Calculated properties

r²SCAN molecular dynamics run on single layer of MoS2, one impact of a neutral 25 eV Ar atom, incident along the normal, aimed at a point 0.1 Å from the middle of the widest gap between the top atoms, on a line that passes 1.73 Å from S at the top and 1.87 Å from S at the top, slab at 0 K, depths below the host's highest atom, negative above it (remark: one trajectory, not a mean) finished: projectile depth d(t = 1.2 fs) = -3.27 angstrom, projectile depth d(t = 7.1 fs) = -2.62 angstrom, projectile depth d(t = 13.1 fs) = -1.97 angstrom, projectile depth d(t = 19.3 fs) = -1.33 angstrom, projectile depth d(t = 26.5 fs) = -0.69 angstrom, projectile depth d(t = 39.1 fs) = 0.05 angstrom
ωB97M-V//ωB97X-D3(BJ) run on the gas-phase dissociation FeOBr2⁻ → FeBr2 + O⁻ (remark: not checked against measurements; unsure, as CCSD(T) disagrees) finished: dissociation energy D_0 = 4.73 eV
RPBE//rev-vdW-DF2 run on decomposition of adsorbed Rh(acac)3 to adsorbed Rh(acac)2 and adsorbed acetylacetonate on the rhodium (111) surface precovered with 7.6 hydrogen atoms per square nanometer, 1.57 nm² cell, acac: acetylacetonate (remark: no saddle, and the path may rise further; the reactant is unbound in this method, so this means little) finished: top of the proposed energy profile, referenced to the adsorbed reactant = 1.18 eV
DD-PBE0 run on chlorine-on-oxygen substitutional defect in InGaZnO4 (amorphous, low density, 4.75 g/cm³), Fermi level at the conduction band minimum, against ½Cl2 and ½O2 (remark: a learned potential made the glass; not checked against measurements) finished: std. dev. of formation energy over sites, q = +1 = 0.44 eV
hybrid DFT (HSE06) run on wurtzite GaN, (V_Ga–F_i) defect complex, charge -1, spin 1/2, about C1 symmetry, nucleus: Ga with 4 N at 1.94 to 1.95 Å, 4.69 Å from the atom with the most spin (remark: rough, as it's sensitive to the k-mesh; the isotropic part lacks core polarization) finished: isotropic hyperfine parameter a(⁶⁹Ga) = 9.94 MHz, b(⁶⁹Ga) (axial hf term, A∥ = a + 2b) = 2.06 MHz
transition-state theory on HSE06-D3(BJ)//r²SCAN+rVV10 run on amorphous HfO2 surface with an OH density of 6.7 nm⁻², reaction C5H13O2Si* + H2O → C5H14O3Si + H* at a full inhibitor layer of trimethoxy(propyl)silane (bound by Si(nPr)(OMe)3 + H* → SiC5H13O2* + CH4O; 2.5 per nm²), 1.19 nm² cell, gas at 10 Pa (remark: r2SCAN+rVV10 missed its lab check on layers' densities and losses; a higher saddle may lie on the way; one patch of a glass that a learned potential made; with estimated vibrations) finished: log10 of the first-order rate constant for reaction of the adsorbed species, in s⁻¹, at 250 °C = -1.3
hybrid DFT (HSE06) run on tetragonal (P42/nmc) ZrO2 with La on 18.8% of the cation sites and compensating vacancies on 4.69% of the O sites, stress-free, one quasi-random Zr26La6O61 cell (remark: the same calculation in r2SCAN+rVV10 missed its lab check; the tetragonal cell is distorted, and is tetragonal only on average; nearer to cubic than to tetragonal) finished: one third of the trace of the static dielectric tensor at fixed strain = 30.6, minimum principal value of the static relative permittivity tensor at fixed strain = 27.1, middle principal static relative permittivity at fixed strain = 29.4, highest principal static k value at fixed strain = 35.5
a collision-limit estimate on PBE0-D3(BJ) run on the gas-phase reaction YCl3 → YCl2 + Cl (remark: not checked against measurements) finished: log10 of the upper-bound first-order rate constant (s⁻¹) in the high-pressure limit at 200 °C = -39.2, log10 of the upper-bound first-order rate constant (s⁻¹) in the high-pressure limit at 300 °C = -29.4, log10 of the upper-bound first-order rate constant (s⁻¹) in the high-pressure limit at 400 °C = -22.5
LAK + Boltzmann transport run on P63/mmc Al3Ir(11-20) with a flat, clean surface, primitive surface cell (remark: the same calculation in r2SCAN missed its lab check on pure metals) finished: 1 - p (0 for a specular surface) = 0.132, excess resistivity × film thickness per surface, thick-film limit, mean over current directions = 6.22 μΩ cm nm, resistivity increase due to surface scattering times film thickness, per surface, for thick films carrying current along [1-100] = 11.72 μΩ cm nm, resistivity increase due to surface scattering times film thickness, per surface, for thick films carrying current along [0001] = 0.84 μΩ cm nm, diffuse fraction (1 − p) for the unrelaxed atomic positions, 0 for mirror-like reflection = 0.296, Δρ·d per surface, thick-film limit, p = 0 = 47.23 μΩ cm nm
CCSD(T)//PBE0-D3(BJ) run on gas-phase reaction SiCl3(OSiMe3) → SiCl3 + OSiMe3 (remark: not checked against measurements) finished: bond dissociation enthalpy at 298 K = 579.5 kJ mol⁻¹
r²SCAN+rVV10 run on amorphous SiOCN with 11% H (modelled as Si40O40N18C10H14), reaction Si-O + H2 → Si-H + H-O of one molecule with one Si-O bond, at one 1.66 Å bond picked for a low product, with the attacked Si bonded to 2 O, 1 N and 1 C, and the leaving O to 2 Si at an angle of 172° to the bond, with the molecule beside it, before it reacts (remark: the glass is a bond-switching model) finished: d(Si–O) between the attacked and leaving atoms = 1.66 angstrom, Si–H distance (attacked atom to the molecule's attacking atom) = 3.16 angstrom, distance between the molecule's attacking and transferred hydrogen atoms = 0.74 angstrom, O···H distance (leaving atom to transferred atom) = 2.58 angstrom
ωB97M-V//r²SCAN+rVV10 run on amorphous SiO2 surface with an OH density of 4.1 nm⁻², reaction O-[C6H15Si]* + HfCp(NMe2)3 → O-Hf(C5H5)(NMe2)2* + [C6H15Si]NMe2 (HfCp(NMe2)3 = (cyclopentadienyl)tris(dimethylamido)hafnium) at a full inhibitor layer of butyl(dimethylamino)dimethylsilane (bound by SiMe2(nBu)(NMe2) + H* → SiC6H15* + C2H7N; 2.1 per nm²), 1.45 nm² cell (remark: not checked against measurements; a spectator ligand has slipped on or left its metal; one patch of a glass that a learned potential made; the slab has a lower form) finished: reaction energy before product desorption, relative to the separated reactants = 1.30 eV
ωB97M(2)//PBE0-D3(BJ) run on gas-phase reaction AlMe2(OiPr) + HF → AlMe2F + iPrOH (remark: not checked against measurements) finished: reaction enthalpy ΔH_r at T = 298 K = -49.9 kJ mol⁻¹
scalar-relativistic Hartree-Fock run on isolated V⁰–Ba⁰ atom pair, lowest electronic state found, relative to the separate atoms (remark: not checked against measurements) finished: energy relative to the separated atoms at R = 0.3 Å = 8059.5 eV, energy relative to the separated atoms at R = 0.35 Å = 5455.8 eV, energy relative to the separated atoms at R = 0.4 Å = 3855.2 eV, energy relative to the separated atoms at R = 0.45 Å = 2792.0 eV, energy relative to the separated atoms at R = 0.5 Å = 2022.7 eV, energy relative to the separated atoms at R = 0.6 Å = 1099.7 eV
ωB97M-V//ωB97X-D3(BJ) run on the gas-phase dissociation Rh(OMe)3⁻ → Rh(OMe)2 + OCH3⁻ (remark: not checked against measurements) finished: dissociation energy D_0 = 2.64 eV
DFT-PBEsol run on Al–Ce co-doped polar o-phase ZrO2 (Pca2_1) with Al on 6.25% and Ce on 3.12% of cation sites, compensated by vacancies on 1.56% of O sites, stress-free, one quasi-random Zr29Al2CeO63 cell, single domain, axis 1 the long one and 3 along the polarization as counted from fluorite (remark: not checked against measurements) finished: C44 = 73 GPa, C55 = 60 GPa, C66 = 98 GPa